crystal & symmetry & theory & heat of formation [eV/atom] \\
\hline
NaLaS2 & I41/amd & r2SCAN & -2.1 \\